Within HSE06 on r²SCAN geometries, an O atom (bonded to 2 In, 1 Ga and 1 Zn at 1.92 to 2.29 Å) in a-InGaZnO₄ at a low density of 5.53 g/cm³ (non-defective cell, melt-quench realization 2) (remark: such values missed their lab check; a learned potential made the glass) is found to have a nuclear quadrupole coupling constant C_Q of ¹⁷O of -2.10 MHz.

Within r2SCAN, an O atom (bonded to 3 In; 3.09 Å from the defect) at interstitial H (charge -1; as H on metal; nearest metals In at 1.8 Å, Ga at 2.3 Å, Ga at 2.7 Å, Zn at 2.8 Å and Zn at 3.0 Å) in amorphous phase of In-Ga-Zn-O with 4:2:3 cation stoichiometry (remark: such values missed their lab check; a learned potential made the glass; usually not the lowest form at this charge) is found to have a nuclear quadrupole coupling constant C_Q of ¹⁷O of 5.13 MHz and an EFG asymmetry parameter η of 0.37.

An O atom (bonded to 4 In; 3.08 Å from the defect) at interstitial H (charge -1; as H on metal; nearest metals In at 2.0 Å, In at 2.0 Å, Zn at 2.8 Å, In at 2.9 Å and In at 3.8 Å) in amorphous In-Zn oxide (In:Zn = 1:1) was studied in LAK on r²SCAN geometries (remark: such values missed their lab check; a learned potential made the glass; usually not the lowest form at this charge), where its nuclear quadrupole coupling constant C_Q of ¹⁷O equals 1.15 MHz.

An O atom (bonded to 1 In, 1 Ga and 2 Zn at 1.83 to 2.22 Å) in amorphous In-Ga-Zn oxide (In:Ga:Zn = 1:1:2) (defect-free, quenched sample 5) was studied in r²SCAN with semicore states (remark: such values missed their lab check; a learned potential made the glass), where its nuclear quadrupole coupling constant C_Q of ¹⁷O equals -3.00 MHz.

Within LAK on r²SCAN geometries, an O atom (bonded to 4 In at 2.10 to 2.27 Å) in glassy In₂O₃ (non-defective cell, melt-quench realization 3) (remark: such values missed their lab check; a learned potential made the glass) is found to have a nuclear quadrupole coupling constant C_Q of ¹⁷O of 2.09 MHz.

An O atom (bonded to 2 In and 1 Zn; 3.83 Å from the defect) at interstitial H (charge -1; as H on metal; nearest metals Zn at 1.7 Å, Zn at 1.7 Å, In at 2.7 Å, In at 3.2 Å and Zn at 3.4 Å) in amorphous phase of In-Ga-Zn-O with 2:1:2 cation stoichiometry was studied in r2SCAN (remark: such values missed their lab check; a learned potential made the glass; usually not the lowest form at this charge; the sign means little, as η is near 1), where its nuclear quadrupole coupling constant C_Q of ¹⁷O equals -3.86 MHz and its EFG asymmetry parameter η equals 0.91.

An O atom (bonded to 2 In and 1 Ga; 2.60 Å from the defect) at interstitial H (charge -1; as H on metal; nearest metals In at 1.9 Å, In at 1.9 Å, Ga at 2.7 Å, Ga at 2.8 Å and Ga at 3.3 Å) in a-In-Ga-O (cation ratio In:Ga = 1:2) was studied in r2SCAN (remark: such values missed their lab check; a learned potential made the glass; usually not the lowest form at this charge), where its nuclear quadrupole coupling constant C_Q of ¹⁷O equals 5.56 MHz and its EFG asymmetry parameter η equals 0.52.

Within HSE06 on r²SCAN geometries, an O atom (bonded to 1 In, 1 Ga and 1 Zn; 3.18 Å from the defect) at an O vacancy (charge 0; the missing O was bonded to 1 In, 1 Ga and 2 Zn; nearest metals Ga at 1.7 Å, Zn at 1.8 Å, Zn at 1.9 Å, In at 2.6 Å and Ga at 3.3 Å) in amorphous In-Ga-Zn oxide (In:Ga:Zn = 3:1:2) (remark: such values missed their lab check; a learned potential made the glass) is found to have a nuclear quadrupole coupling constant C_Q of ¹⁷O of 4.67 MHz.

An O atom (bonded to 2 In, 1 Ga and 1 Zn; 2.53 Å from the defect) at an O vacancy (charge 0; the missing O was bonded to 3 In and 1 Ga; nearest metals In at 1.5 Å, In at 1.9 Å, Ga at 2.4 Å, In at 2.8 Å and Zn at 3.2 Å) in amorphous In-Ga-Zn oxide (In:Ga:Zn = 2:1:1) was studied in r2SCAN (remark: such values missed their lab check; a learned potential made the glass; includes a lasting rearrangement of the glass), where its nuclear quadrupole coupling constant C_Q of ¹⁷O equals -2.84 MHz and its EFG asymmetry parameter η equals 0.64.

An O atom (bonded to 2 In and 2 Zn; 3.13 Å from the defect) at an O vacancy (charge +2; the missing O was bonded to 4 Zn; nearest metals Zn at 2.2 Å, Zn at 2.3 Å, Zn at 2.5 Å, Zn at 2.6 Å and Zn at 2.7 Å) in amorphous phase of In-Ga-Zn-O with 1:3:6 cation stoichiometry was studied in r2SCAN (remark: such values missed their lab check; a learned potential made the glass), where its nuclear quadrupole coupling constant C_Q of ¹⁷O equals -2.32 MHz and its EFG asymmetry parameter η equals 0.35.

An O atom (bonded to 2 In, 1 Ga and 1 Zn; 3.12 Å from the defect) at interstitial H (charge +1; as a hydroxyl; nearest metals Ga at 2.4 Å, In at 2.6 Å, In at 2.7 Å, In at 2.8 Å and In at 3.1 Å) in amorphous phase of In-Ga-Zn-O with 2:1:3 cation stoichiometry was studied in LAK on r²SCAN geometries (remark: such values missed their lab check; a learned potential made the glass), where its nuclear quadrupole coupling constant C_Q of ¹⁷O equals -2.80 MHz.

Within LAK on r²SCAN geometries, an O atom (bonded to 2 In and 2 Zn; 2.38 Å from the defect) at interstitial H (charge +1; as a hydroxyl; nearest metals Zn at 2.4 Å, Zn at 2.6 Å, Zn at 2.6 Å, In at 2.7 Å and Zn at 2.8 Å) in amorphous In-Zn oxide (In:Zn = 1:2) (remark: such values missed their lab check; a learned potential made the glass) is found to have a nuclear quadrupole coupling constant C_Q of ¹⁷O of 0.87 MHz.

An O atom (bonded to 1 In and 2 Ga; to 1 In and 3 Ga without the defect; 2.95 Å from the defect) at an O vacancy (charge +2; the missing O was bonded to 1 In and 2 Ga; nearest metals In at 2.1 Å, Ga at 2.2 Å, Ga at 2.3 Å, Ga at 2.7 Å and Ga at 3.2 Å) in a-In-Ga-O (cation ratio In:Ga = 1:1) was studied in HSE06 on r²SCAN geometries (remark: such values missed their lab check; a learned potential made the glass; includes a lasting rearrangement of the glass), where its nuclear quadrupole coupling constant C_Q of ¹⁷O equals -3.41 MHz.

An O atom (bonded to 4 In; 2.93 Å from the defect) at interstitial H (charge +1; as a hydroxyl; nearest metals In at 2.5 Å, In at 2.6 Å, In at 2.6 Å, In at 2.9 Å and In at 3.1 Å) in amorphous phase of In-Ga-Zn-O with 10:1:1 cation stoichiometry was studied in HSE06 on r²SCAN geometries (remark: such values missed their lab check; a learned potential made the glass), where its nuclear quadrupole coupling constant C_Q of ¹⁷O equals 2.12 MHz.

Within r2SCAN, an O atom (bonded to 1 Ga and 2 Zn; 3.11 Å from the defect) at an O vacancy (charge 0; the missing O was bonded to 1 In and 3 Ga; nearest metals Ga at 1.4 Å, Ga at 1.5 Å, Ga at 2.4 Å, In at 2.4 Å and Ga at 3.2 Å) in amorphous phase of In-Ga-Zn-O with 1:3:2 cation stoichiometry (remark: such values missed their lab check; a learned potential made the glass) is found to have a nuclear quadrupole coupling constant C_Q of ¹⁷O of 1.97 MHz and an EFG asymmetry parameter η of 0.82.

Within HSE06 on r²SCAN geometries, an O atom (bonded to 1 In and 3 Zn at 1.96 to 2.18 Å) in amorphous phase of In-Ga-Zn-O with 5:1:6 cation stoichiometry (non-defective cell, melt-quench realization 4) (remark: such values missed their lab check; a learned potential made the glass) is found to have a nuclear quadrupole coupling constant C_Q of ¹⁷O of -1.79 MHz.

An O atom (bonded to 4 Ga; 3.57 Å from the defect) at an O vacancy (charge +2; the missing O was bonded to 2 Ga and 2 Zn; nearest metals Ga at 2.2 Å, Ga at 2.4 Å, Zn at 2.5 Å, Zn at 2.7 Å and Ga at 3.0 Å) in a-Ga-Zn-O (cation ratio Ga:Zn = 5:1) was studied in r2SCAN (remark: such values missed their lab check; a learned potential made the glass; includes a lasting rearrangement of the glass; the sign means little, as η is near 1), where its nuclear quadrupole coupling constant C_Q of ¹⁷O equals -2.30 MHz and its EFG asymmetry parameter η equals 0.98.

Within HSE06 on r²SCAN geometries, an O atom (bonded to 1 In, 1 Ga and 2 Zn at 1.90 to 2.15 Å) in amorphous In-Ga-Zn oxide (In:Ga:Zn = 2:3:1) (defect-free, quenched sample 2) (remark: such values missed their lab check; a learned potential made the glass) is found to have a nuclear quadrupole coupling constant C_Q of ¹⁷O of 2.97 MHz.

Within LAK on r²SCAN geometries, an O atom (bonded to 3 In and 1 Zn at 2.12 to 2.20 Å) in amorphous phase of In-Ga-Zn-O with 5:1:3 cation stoichiometry (non-defective cell, melt-quench realization 1) (remark: such values missed their lab check; a learned potential made the glass) is found to have a nuclear quadrupole coupling constant C_Q of ¹⁷O of 2.75 MHz.

An O atom (bonded to 3 In and 1 Zn; 2.95 Å from the defect) at an O vacancy holding two H (charge +2; as one H on metal and a hydroxyl; the missing O was bonded to 3 In; nearest metals In at 2.1 Å, In at 2.1 Å, In at 2.3 Å, In at 3.4 Å and In at 3.6 Å) in a-In-Zn-O (cation ratio In:Zn = 5:1) was studied in r2SCAN (remark: such values missed their lab check; a learned potential made the glass; includes a lasting rearrangement of the glass), where its nuclear quadrupole coupling constant C_Q of ¹⁷O equals -3.01 MHz and its EFG asymmetry parameter η equals 0.68.

An O atom (bonded to 4 Zn; 2.75 Å from the defect) at interstitial H (charge -1; as H on metal; nearest metals Zn at 1.7 Å, Zn at 2.0 Å, Zn at 2.2 Å, Zn at 3.0 Å and Ga at 3.2 Å) in a-Ga-Zn-O (cation ratio Ga:Zn = 1:5) was studied in LAK on r²SCAN geometries (remark: such values missed their lab check; a learned potential made the glass; usually not the lowest form at this charge), where its nuclear quadrupole coupling constant C_Q of ¹⁷O equals 1.83 MHz.